r2SCAN meta-GGA run on amorphous oxide with a metal composition of In:Ga:Zn = 1:3:2, O atom (bonded to 3 Ga; 2.82 Å from the defect) at an O vacancy holding one H (charge +1; as H on metal; the missing O was bonded to 2 Ga and 1 Zn; nearest metals Ga at 1.7 Å, Zn at 1.9 Å, Ga at 2.1 Å, Ga at 2.9 Å and In at 3.5 Å) (remark: such values missed their lab check; a learned potential made the glass) finished: ¹⁷O quadrupole coupling constant (C_Q) = 5.57 MHz, η (EFG) = 0.18
r2SCAN meta-GGA run on a-In-Ga-O (cation ratio In:Ga = 3:1), O atom (bonded to 1 In and 2 Ga; 2.62 Å from the defect) at interstitial H (charge -1; as H on metal; nearest metals In at 1.8 Å, In at 2.0 Å, Ga at 3.3 Å, Ga at 3.4 Å and Ga at 3.5 Å) (remark: such values missed their lab check; a learned potential made the glass; usually not the lowest form at this charge; includes a lasting rearrangement of the glass) finished: ¹⁷O quadrupole coupling constant (C_Q) = 4.48 MHz, η (EFG) = 0.21
LAK on r²SCAN geometries run on amorphous oxide with a metal composition of In:Ga:Zn = 2:1:1, O atom (bonded to 1 In, 1 Ga and 1 Zn; 2.76 Å from the defect) at an O vacancy (charge 0; the missing O was bonded to 2 In, 1 Ga and 1 Zn; nearest metals Ga at 1.7 Å, In at 2.0 Å, In at 2.2 Å, Zn at 2.2 Å and Zn at 3.1 Å) (remark: such values missed their lab check; a learned potential made the glass; it may ionize in a larger cell) finished: ¹⁷O quadrupole coupling constant (C_Q) = 4.80 MHz
r2SCAN meta-GGA run on amorphous Ga-Zn oxide (Ga:Zn = 2:1), O atom (bonded to 1 Ga and 2 Zn at 1.85 to 1.90 Å), defect-free, quenched sample 1 (remark: such values missed their lab check; a learned potential made the glass) finished: ¹⁷O quadrupole coupling constant (C_Q) = 5.12 MHz, η (EFG) = 0.73
HSE06 on r²SCAN geometries run on low-density amorphous InGaZnO₄ (4.75 g/cm³), O atom (bonded to 2 In, 1 Ga and 1 Zn; to 1 In, 1 Ga and 1 Zn without the defect; 2.73 Å from the defect) at an O vacancy (charge +2; the missing O was bonded to 2 In and 1 Ga; nearest metals In at 2.2 Å, Ga at 2.3 Å, Zn at 2.8 Å and In at 3.3 Å) (remark: such values missed their lab check; a learned potential made the glass; includes a lasting rearrangement of the glass) finished: ¹⁷O quadrupole coupling constant (C_Q) = 3.69 MHz
LAK on r²SCAN geometries run on a-In-Ga-O (cation ratio In:Ga = 2:1), O atom (bonded to 4 In; 2.70 Å from the defect) at interstitial H (charge -1; as a hydroxyl; nearest metals In at 2.5 Å, Ga at 2.5 Å, In at 2.6 Å, In at 2.6 Å and In at 2.9 Å) (remark: such values missed their lab check; a learned potential made the glass; it may ionize in a larger cell; metals trap two of the electrons, and in HSE06 such forms are almost never as stable as charge +1; includes a lasting rearrangement of the glass) finished: ¹⁷O quadrupole coupling constant (C_Q) = -2.27 MHz
r2SCAN meta-GGA run on amorphous Ga-Zn oxide (Ga:Zn = 1:2), O atom (bonded to 1 Ga and 3 Zn; 2.89 Å from the defect) at an O vacancy holding one H (charge +1; as H on metal; the missing O was bonded to 4 Zn; nearest metals Zn at 1.8 Å, Zn at 2.0 Å, Zn at 2.5 Å, Zn at 3.0 Å and Ga at 3.0 Å) (remark: such values missed their lab check; a learned potential made the glass) finished: ¹⁷O quadrupole coupling constant (C_Q) = 1.93 MHz, η (EFG) = 0.34
HSE06 on r²SCAN geometries run on amorphous In₂O₃ (a-In₂O₃), O atom (bonded to 4 In; 3.27 Å from the defect) at an O vacancy (charge +2; the missing O was bonded to 3 In; nearest metals In at 2.5 Å, In at 2.7 Å, In at 2.8 Å, In at 2.9 Å and In at 3.6 Å) (remark: such values missed their lab check; a learned potential made the glass) finished: ¹⁷O quadrupole coupling constant (C_Q) = -2.24 MHz
r2SCAN meta-GGA run on amorphous oxide with a metal composition of In:Ga:Zn = 10:1:1, O atom (bonded to 3 In and 1 Zn; 2.99 Å from the defect) at an O vacancy holding one H (charge -1; as H on metal; the missing O was bonded to 3 In; nearest metals Ga at 1.6 Å, In at 2.1 Å, In at 2.1 Å, In at 2.2 Å and In at 3.9 Å) (remark: such values missed their lab check; a learned potential made the glass; it may ionize in a larger cell; metals trap two of the electrons, and in HSE06 such forms are almost never as stable as charge +1) finished: ¹⁷O quadrupole coupling constant (C_Q) = -1.92 MHz, η (EFG) = 0.75
LAK on r²SCAN geometries run on a-In-Zn-O (cation ratio In:Zn = 1:5), O atom (bonded to 2 In and 2 Zn; 3.42 Å from the defect) at an O vacancy (charge 0; the missing O was bonded to 3 In; nearest metals In at 1.8 Å, In at 1.9 Å, In at 2.3 Å, Zn at 3.1 Å and Zn at 3.2 Å) (remark: such values missed their lab check; a learned potential made the glass) finished: ¹⁷O quadrupole coupling constant (C_Q) = 3.37 MHz
HSE06 on r²SCAN geometries run on amorphous Ga₂O₃ (a-Ga₂O₃), O atom (bonded to 3 Ga at 1.82 to 2.00 Å), defect-free, quenched sample 2 (remark: such values missed their lab check; a learned potential made the glass) finished: ¹⁷O quadrupole coupling constant (C_Q) = 6.14 MHz
r2SCAN meta-GGA run on amorphous In-Ga-Zn oxide (In:Ga:Zn = 1:1:4), O atom (bonded to 1 In and 3 Zn; 2.78 Å from the defect) at an O vacancy (charge +2; the missing O was bonded to 1 In and 3 Zn; nearest metals Zn at 1.9 Å, Zn at 2.1 Å, In at 2.2 Å, Zn at 2.5 Å and Zn at 3.6 Å) (remark: such values missed their lab check; a learned potential made the glass) finished: ¹⁷O quadrupole coupling constant (C_Q) = -1.34 MHz, η (EFG) = 0.65
r2SCAN meta-GGA run on amorphous Ga-Zn oxide (Ga:Zn = 1:5), O atom (bonded to 1 Ga and 2 Zn; 3.39 Å from the defect) at an O vacancy holding one H (charge -1; as H on metal; the missing O was bonded to 4 Zn; nearest metals Zn at 1.4 Å, Zn at 1.6 Å, Zn at 1.8 Å, Zn at 2.2 Å and Zn at 3.6 Å) (remark: such values missed their lab check; a learned potential made the glass; metals trap two of the electrons, and in HSE06 such forms are almost never as stable as charge +1) finished: ¹⁷O quadrupole coupling constant (C_Q) = 4.21 MHz, η (EFG) = 0.63
LAK on r²SCAN geometries run on amorphous oxide with a metal composition of In:Ga:Zn = 1:1:2, O atom (bonded to 4 Zn; 3.98 Å from the defect) at an O vacancy holding two H (charge +2; as one H on metal and a hydroxyl; the missing O was bonded to 2 In and 2 Zn; nearest metals In at 2.0 Å, Zn at 2.5 Å, In at 2.8 Å, Zn at 3.1 Å and Zn at 3.5 Å) (remark: such values missed their lab check; a learned potential made the glass) finished: ¹⁷O quadrupole coupling constant (C_Q) = 1.80 MHz
r2SCAN meta-GGA run on amorphous oxide with a metal composition of In:Ga:Zn = 3:1:2, O atom (bonded to 2 In and 2 Zn; 3.76 Å from the defect) at an O vacancy holding one H (charge -1; as H on metal; the missing O was bonded to 3 In; nearest metals In at 1.5 Å, In at 2.2 Å, Ga at 2.5 Å, In at 2.7 Å and In at 3.5 Å) (remark: such values missed their lab check; a learned potential made the glass; it may ionize in a larger cell; metals trap two of the electrons, and in HSE06 such forms are almost never as stable as charge +1; includes a lasting rearrangement of the glass) finished: ¹⁷O quadrupole coupling constant (C_Q) = -2.50 MHz, η (EFG) = 0.87
LAK on r²SCAN geometries run on amorphous oxide with a metal composition of In:Ga:Zn = 2:2:1, O atom (neighbours Ga at 1.93 Å (which has 6 O), In at 2.14 Å (6 O), In at 2.17 Å (5 O), In at 2.27 Å (6 O); 2.45 Å from the defect) at interstitial H (charge -1; as H on metal; nearest metals Zn at 1.9 Å, In at 1.9 Å, In at 2.1 Å, In at 3.2 Å and In at 3.3 Å) (remark: such values missed their lab check; a learned potential made the glass; usually not the lowest form at this charge) finished: ¹⁷O quadrupole coupling constant (C_Q) = 1.32 MHz, η (EFG) = 0.53
LAK on r²SCAN geometries run on a-In-Ga-O (cation ratio In:Ga = 1:5), O atom (bonded to 3 Ga; 2.52 Å from the defect) at an O vacancy (charge 0; the missing O was bonded to 4 Ga; nearest metals Ga at 1.3 Å, Ga at 1.6 Å, Ga at 2.3 Å, Ga at 2.3 Å and Ga at 3.4 Å) (remark: such values missed their lab check; a learned potential made the glass) finished: ¹⁷O quadrupole coupling constant (C_Q) = 5.69 MHz
r2SCAN meta-GGA run on a-In-Ga-O (cation ratio In:Ga = 1:2), O atom (bonded to 1 In and 2 Ga at 1.82 to 2.12 Å), defect-free, quenched sample 1 (remark: such values missed their lab check; a learned potential made the glass) finished: ¹⁷O quadrupole coupling constant (C_Q) = 5.10 MHz, η (EFG) = 0.20
LAK on r²SCAN geometries run on amorphous oxide with a metal composition of In:Ga:Zn = 1:4:1, O atom (bonded to 2 In, 1 Ga and 1 Zn; 3.58 Å from the defect) at an O vacancy holding one H (charge +1; as H on metal; the missing O was bonded to 1 In and 2 Ga; nearest metals Ga at 1.7 Å, Ga at 1.9 Å, In at 2.2 Å, Ga at 3.4 Å and In at 3.4 Å) (remark: such values missed their lab check; a learned potential made the glass) finished: ¹⁷O quadrupole coupling constant (C_Q) = -3.46 MHz
HSE06 on r²SCAN geometries run on amorphous oxide with a metal composition of In:Ga:Zn = 4:2:3, O atom (bonded to 1 In and 2 Ga at 1.84 to 2.31 Å), defect-free, quenched sample 2 (remark: such values missed their lab check; a learned potential made the glass) finished: ¹⁷O quadrupole coupling constant (C_Q) = 5.97 MHz
LAK on r²SCAN geometries run on a-In-Zn-O (cation ratio In:Zn = 2:1), O atom (bonded to 4 In; 3.42 Å from the defect) at an O vacancy (charge +2; the missing O was bonded to 3 In; nearest metals In at 2.2 Å, In at 2.2 Å, In at 2.8 Å, In at 3.3 Å and In at 3.6 Å) (remark: such values missed their lab check; a learned potential made the glass; includes a lasting rearrangement of the glass) finished: ¹⁷O quadrupole coupling constant (C_Q) = -1.81 MHz
r2SCAN meta-GGA run on amorphous oxide with a metal composition of In:Ga:Zn = 4:1:1, O atom (bonded to 2 In and 1 Ga; 3.84 Å from the defect) at interstitial H (charge -1; as H on metal; nearest metals In at 1.8 Å, In at 2.0 Å, In at 2.9 Å, In at 3.0 Å and Ga at 3.0 Å) (remark: such values missed their lab check; a learned potential made the glass; usually not the lowest form at this charge) finished: ¹⁷O quadrupole coupling constant (C_Q) = 5.24 MHz, η (EFG) = 0.39
LAK on r²SCAN geometries run on amorphous In-Ga-Zn oxide (In:Ga:Zn = 5:1:3), O atom (neighbours Zn at 1.98 Å (which has 4 O), In at 2.14 Å (5 O), In at 2.20 Å (5 O), In at 2.27 Å (6 O); 2.69 Å from the defect) at an O vacancy holding one H (charge +1; as H on metal; the missing O was bonded to 3 In and 1 Ga; nearest metals Ga at 1.8 Å, In at 2.2 Å, In at 2.3 Å, In at 2.3 Å and In at 3.4 Å) (remark: such values missed their lab check; a learned potential made the glass) finished: ¹⁷O quadrupole coupling constant (C_Q) = 2.76 MHz, η (EFG) = 0.54
LAK on r²SCAN geometries run on amorphous oxide with a metal composition of In:Ga:Zn = 3:1:1, O atom (bonded to 3 In; 2.85 Å from the defect) at an O vacancy (charge +2; the missing O was bonded to 2 In, 1 Ga and 1 Zn; nearest metals Zn at 2.1 Å, In at 2.5 Å, In at 2.5 Å, Ga at 2.7 Å and In at 3.5 Å) (remark: such values missed their lab check; a learned potential made the glass; includes a lasting rearrangement of the glass) finished: ¹⁷O quadrupole coupling constant (C_Q) = 5.64 MHz